Calculated properties

formula  case  functional  remark  result
N_O in amorphous In-Ga-Zn-O (In:Ga:Zn = 2:2:1)  at an O position whose bonds measured 1.86 and 1.92 Å to Ga and 2.17 Å to In before the defect was introduced  HISS  a learned potential made the glass; not checked against measurements, and a related check on crystals missed; a single hole may be bound too weakly; one site in one model  defect correlation energy U_eff 0.50 eV
O vacancy near the interface of an amorphous HfO2 layer on a MoS2 monolayer  4.2 Å from interface 1 in a-HfO2, coordinated by 3 Hf  HSE06+D3(BJ)  one site in one model; a lower structure may be missing; this method missed its lab check  disproportionation energy U_eff for 2 D^q → D^(q+1) + D^(q−1), q = +1 -0.03 eV